First-principles data

We ran r²SCAN on the Al(Si) defect in NiSi [Pnma] (MnP-type, supercell with 96 lattice sites) (remark: not checked against measurements) and found that its site preference energy favouring this site over Al on the Ni site, under Si-rich conditions is 1.66 eV and its formation energy of interstitial Al minus that of this configuration, Si-rich limit is 3.18 eV.